{"formula": "InGaZnO4 in a low-density amorphous state at 4.75 g/cm³", "case": "Ga atom (bonded to 4 O at 1.81 to 1.90 Å), defect-free quenched configuration #2", "xc": "r2SCAN with semicore states", "remark": "such values missed their lab check; a learned potential made the glass", "quadrupole coupling C_Q of ⁷¹Ga [MHz]": 17.3}